DFT results

1. amorphous SiO2 with 4.1 OH per nm², reaction [C6H4N3]* + Hf(NMe2)4 → NMe2* + [C6H4N3]Hf(NMe2)3 (Hf(NMe2)4 = tetrakis(dimethylamido)hafnium) at a full inhibitor layer of benzotriazole (bound by benzotriazole + OH* → C6H4N3* + H2O; 2.1 per nm²), less one molecule per cell,, 1.45 nm² cell, gas at 10 Pa: transition-state theory on r²SCAN+rVV10 (remark: not checked against measurements; an unconfirmed saddle; one patch of a glass that a learned potential made; the reference layer relaxed to a lower form; the slab has a lower form; with estimated vibrations) log10(net TOF / s⁻¹) at 150 °C, without competing reactions 3.4, log10(net TOF / s⁻¹) at 250 °C, without competing reactions 2.0, log10(net TOF / s⁻¹) at 350 °C, without competing reactions 1.1